DFT results

Calculations on substitutional Sn on the Ni site at the Σ3 (111)[11̄0] symmetric tilt grain boundary of CsCl-type NiAl (1 solute atom per 0.57 nm²) with RPBE (remark: not checked against measurements; the fracture surfaces are metastable) yield a Rice-Wang embrittlement energy per solute atom, signed negative for embrittlers and positive for cohesion enhancers, solute at its lowest-energy site on either fracture surface of -2.76 eV. Calculations on Ni at the coincidence interface of Mo(110) with N-terminated wurtzite AlN(000-1) (one solute atom per 0.84 nm², matched at 6:5 surface cells, rotated by 19.5°, AlN strained by 1.4% and -0.6%) with DFT (PBEsol) (remark: the same calculation in r2SCAN missed its lab check; an idealized interface, with no sites tried inside the AlN) yield a Rice-Wang change in work of separation per solute atom, solute on the Mo fracture surface (negative if embrittling) of 0.16 eV. Calculations on interstitial N at the coincidence interface of B20 CoSi(001) with two sheets of graphene (solute coverage of one atom per 0.77 nm², surface unit cells matched 4:15, relative rotation 15°, 0.8% and -3% strain on graphene) with rev-vdW-DF2 (remark: the same calculation in r2SCAN missed its lab check; an idealized interface, with no sites tried inside the graphene; the interface was relaxed in a higher electronic state) yield a change in ideal cleavage energy per impurity atom with the impurity staying on graphene (Rice–Wang, negative if weakening) of 4.32 eV. With RPBE, we obtain for cobalt substituted for tungsten at the (112)[11̄0] symmetrical tilt grain boundary in C11b-structured WSi₂ (1 solute atom per 0.82 nm²) (remark: not checked against measurements) a Rice-Wang embrittlement energy per solute atom, signed negative for embrittlers and positive for cohesion enhancers, solute at its lowest-energy site on either fracture surface of -1.22 eV. With DFT (PBEsol), we obtain for F at the Σ5 (210)[001] symmetric tilt grain boundary in bcc Mo (one solute atom per 0.89 nm²) (remark: only its sign in r2SCAN was checked against measurements) a Rice-Wang ΔW_sep per solute, no solute migration to a better surface site after cleavage (< 0 embrittling) of -3.23 eV. Calculations on Cr at the Σ5 (310)[001] symmetric tilt grain boundary in fcc Cu (one solute atom per 0.81 nm²) with DFT (PBEsol) (remark: only its sign in r2SCAN was checked against measurements) yield a Rice-Wang ΔW_sep per solute, no solute migration to a better surface site after cleavage (< 0 embrittling) of 0.61 eV. With DFT (PBEsol), we obtain for Mg on the Ru site at the coincidence interface between RuAl(110) and O-terminated α-quartz SiO₂(0001) (areal solute density 1/1.26 nm⁻², commensurate 10:6 surface cells, θ = 0°, ε(SiO₂) = 1.1%, -1%) (remark: the same calculation in r2SCAN missed its lab check; an idealized interface, with no sites tried inside the SiO2; the partner has distorted; the interface was relaxed in a higher electronic state; the conductor would break within itself first; the fracture surfaces are metastable; the bare oxygen-rich face may have a lower form) a Rice-Wang ΔW_sep per solute, solute retained on the cleaved RuAl surface (< 0 embrittling) of 1.92 eV. Calculations on B segregated to the coincidence interface between Ru(0001) and N-terminated wurtzite AlN(0001̄) (areal solute density 1/0.76 nm⁻², commensurate 4:3 surface cells, θ = 30°, ε(AlN) = 0.5%, 0.5%) with DFT (PBEsol) (remark: the same calculation in r2SCAN missed its lab check; an idealized interface, with no sites tried inside the AlN; includes a transfer of charge that parted faces wouldn't have) yield a Rice-Wang ΔW_sep per solute, solute retained on the cleaved AlN surface (< 0 embrittling) of -4.49 eV. With DFT (PBEsol), we obtain for Mn in place of Si at the coincidence-lattice heterointerface of C54 TiSi₂(001) and Ti-terminated TiN(111) (interfacial area of 1.38 nm² per solute, 7:19 surface-cell matching, rotated 4.2°, strains of -3.1% and -3.6% applied to TiN, a the shortest and c the longest lattice axis) (remark: the same calculation in r2SCAN missed its lab check; an idealized interface, with no sites tried inside the TiN; may depend strongly on the coverage; the host has moments that may be an artifact; the interface was relaxed in a higher electronic state; the conductor would break within itself first) a Rice-Wang ΔW_sep per solute, solute retained on the cleaved TiSi₂ surface (< 0 embrittling) of 0.18 eV. With DFT (PBEsol), we obtain for Al at the Σ3 (111)[1-10] symmetric tilt grain boundary in bcc W (one solute atom per 0.70 nm²) (remark: only its sign in r2SCAN was checked against measurements) a Rice-Wang ΔW_sep per solute, no solute migration to a better surface site after cleavage (< 0 embrittling) of -1.08 eV. With DFT (PBEsol), we obtain for Be segregated to the coincidence interface between Mo(001) and TiN(001) (areal solute density 1/0.79 nm⁻², commensurate 8:9 surface cells, θ = 45°, ε(TiN) = -0.7%, -0.7%) (remark: the same calculation in r2SCAN missed its lab check; an idealized interface, with no sites tried inside the TiN) a Rice-Wang change in work of separation per solute atom, solute on the Mo fracture surface (negative if embrittling) of 0.50 eV. Calculations on O interstitial at the Σ3 (111)[11̄0] symmetric tilt grain boundary in CsCl-type IrAl (1 solute atom per 0.62 nm²) with r2SCAN meta-GGA (remark: not checked against measurements; the fracture surfaces are metastable; the host has moments that may be an artifact) yield a Rice-Wang ΔW_sep per solute, no solute migration to a better surface site after cleavage (< 0 embrittling) of -0.77 eV, a ΔW_sep (solute at its as-cleaved surface site) of -0.20 J/m^2 and an E_FS^seg (interstitial site in bulk IrAl, solute unmoved by the cleavage, negative = binding) of -3.23 eV. With DFT (PBEsol), we obtain for theta-phase CuAl₂, (112)[11̄0] symmetric tilt GB, Ta on Al site (1 solute atom per 0.83 nm²) (remark: not checked against measurements; the fracture surfaces are metastable) a Rice-Wang embrittlement energy per solute atom, signed negative for embrittlers and positive for cohesion enhancers, solute at its lowest-energy site on either fracture surface of 0.23 eV. With RPBE, we obtain for Sb at the (101̄1)[12̄10] symmetric tilt grain boundary of hcp Ru (1 solute atom per 0.66 nm²) (remark: only its sign in r2SCAN was checked against measurements) a Rice-Wang embrittlement energy per solute atom, signed negative for embrittlers and positive for cohesion enhancers, solute at its lowest-energy site on either fracture surface of -2.83 eV. With r2SCAN meta-GGA, we obtain for Mg at the Ir/α-Al₂O₃ coincidence phase boundary, (111) plane of Ir against the Al-terminated (0001) plane of α-Al₂O₃ (areal solute density 1/0.77 nm⁻², commensurate 3:1 surface cells, θ = 30°, ε(Al₂O₃) = -1.1%, -1.1%) (remark: this method missed its lab check; an idealized interface, with no sites tried inside the Al2O3; the cell's two interfaces act on each other across the thin layer) a Rice-Wang change in work of separation per solute atom, solute on the Ir fracture surface (negative if embrittling) of -0.17 eV and a work of separation with solute minus that without, per area (solute on the Ir side of the fracture) of -0.04 J/m^2. With RPBE, we obtain for Si segregated at the Σ5 (210)[001] symmetric tilt grain boundary in fcc Ir (1 solute atom per 0.83 nm²) (remark: only its sign in r2SCAN was checked against measurements; the fracture surfaces are metastable) a Rice-Wang embrittlement energy per solute atom, signed negative for embrittlers and positive for cohesion enhancers, solute at its lowest-energy site on either fracture surface of -0.56 eV. With RPBE+D4, we obtain for Ru at the coherent interface of Cu(111) with two sheets of h-BN (one solute atom per 0.66 nm², matched at 1:1 surface cells, rotated by 0°, BN strained by 0.7% and 0.7%) (remark: the same calculation in r2SCAN missed its lab check; an idealized interface, with no sites tried inside the BN; includes a transfer of charge that parted faces wouldn't have) a Rice-Wang ΔW_sep per solute, solute retained on the cleaved BN surface (< 0 embrittling) of 4.22 eV. Calculations on C at the coincidence interface of Ru(0001) with β-Si3N4(0001) (one solute atom per 1.58 nm², matched at 25:3 surface cells, rotated by 30°, Si3N4 strained by 2.6% and 2.6%) with RPBE (remark: the same calculation in r2SCAN missed its lab check; an idealized interface, with no sites tried inside the Si3N4; the fracture surfaces are metastable; includes a transfer of charge that parted faces wouldn't have) yield a Rice-Wang ΔW_sep per solute, solute retained on the cleaved Si₃N₄ surface (< 0 embrittling) of 0.80 eV. With RPBE, we obtain for fcc Rh Σ7 (321)[1̄11] symmetrical tilt boundary containing Zr (1 solute atom per 0.81 nm²) (remark: only its sign in r2SCAN was checked against measurements) a Rice-Wang embrittlement energy per solute atom, signed negative for embrittlers and positive for cohesion enhancers, solute at its lowest-energy site on either fracture surface of 0.01 eV.